Compound & Space group & Functional & Result \\
\hline
tetragonal CsPbI$_{2}$Cl & P4/mmm, #123 & r²SCAN+rVV10 & Pb–Cl nearest-neighbor distance 2.80 Å; Pb–I nearest-neighbor distance 3.15 Å; Cs–I nearest-neighbor distance 4.22 Å \\
monoclinic Tl$_{3}$PaU$_{2}$Se$_{6}$ & C2/m, #12 & r²SCAN+rVV10 & Pa–Se nearest-neighbor distance 2.89 Å; U–Se nearest-neighbor distance 2.93 Å; Tl–Se nearest-neighbor distance 3.27 Å \\
Na2Y2ZrSe6 & C2/m & r²SCAN+rVV10 & Zr–Se nearest-neighbor distance 2.71 Å; Y–Se nearest-neighbor distance 2.84 Å; Na–Se nearest-neighbor distance 2.96 Å \\
Nb3NiN & Cmcm & r²SCAN & Nb–N nearest-neighbor distance 2.16 Å; Nb–Ni nearest-neighbor distance 2.54 Å \\
monoclinic Sr$_{2}$CaTaO$_{6}$ & C2/m, #12 & r²SCAN & Ta–O nearest-neighbor distance 1.98 Å; Ca–O nearest-neighbor distance 2.28 Å; Sr–O nearest-neighbor distance 2.49 Å \\
monoclinic La$_{3}$NSe$_{2}$ & C2/c, #15 & r²SCAN+rVV10 & La–N nearest-neighbor distance 2.61 Å; La–Se nearest-neighbor distance 3.00 Å \\
triclinic C$_{13}$H$_{10}$Cl$_{2}$N$_{2}$PtS & P$\bar{1}$, #2 & r²SCAN+rVV10 & H–C nearest-neighbor distance 1.08 Å; shortest N–N bond length 1.28 Å; N–C nearest-neighbor distance 1.37 Å; shortest C–C bond length 1.38 Å; C–Cl nearest-neighbor distance 1.74 Å; C–S nearest-neighbor distance 1.78 Å \\
orthorhombic Ca$_{4}$Ni$_{4}$Ge$_{3}$ & Cmcm, #63 & r²SCAN & Ni–Ge nearest-neighbor distance 2.38 Å; Ca–Ni nearest-neighbor distance 2.89 Å; Ca–Ge nearest-neighbor distance 2.91 Å \\
orthorhombic TiNbPd$_{4}$ & Pmmm, #47 & r²SCAN & shortest Pd–Pd bond length 2.73 Å; Ti–Pd nearest-neighbor distance 2.73 Å; Nb–Pd nearest-neighbor distance 2.76 Å \\
rhombohedral Ba$_{6}$PdAgAu$_{2}$ & R3, #146 & r²SCAN & Ba–Pd nearest-neighbor distance 3.20 Å; Ba–Au nearest-neighbor distance 3.30 Å; Ba–Ag nearest-neighbor distance 3.40 Å \\
rhombohedral HgIrF$_{6}$ & R$\bar{3}$, #148 & r²SCAN & Ir–F nearest-neighbor distance 1.94 Å; Hg–F nearest-neighbor distance 2.32 Å \\
SrB2O(OH)6·2H2O & P-1 & r²SCAN+rVV10 & H–O nearest-neighbor distance 0.97 Å; B–O nearest-neighbor distance 1.44 Å; Sr–O nearest-neighbor distance 2.48 Å \\
PbAlO(BO3) & Pbcn & r²SCAN & B–O nearest-neighbor distance 1.38 Å; Al–O nearest-neighbor distance 1.82 Å; Pb–O nearest-neighbor distance 2.32 Å \\
FrNaCdS2 & I-4m2 & r²SCAN+rVV10 & Cd–S nearest-neighbor distance 2.64 Å; Na–S nearest-neighbor distance 2.64 Å; Fr–S nearest-neighbor distance 3.79 Å \\
orthorhombic K$_{3}$(O$_{2}$)$_{2}$Cl & Immm, #71 & r²SCAN & shortest O–O bond length 1.33 Å; K–O nearest-neighbor distance 2.63 Å; K–Cl nearest-neighbor distance 2.93 Å \\
tetragonal Sr$_{2}$AuGa$_{3}$Sn$_{4}$ & P$\bar{4}$m2, #115 & r²SCAN & Ga–Sn nearest-neighbor distance 2.66 Å; Au–Sn nearest-neighbor distance 2.80 Å; Sr–Au nearest-neighbor distance 3.49 Å \\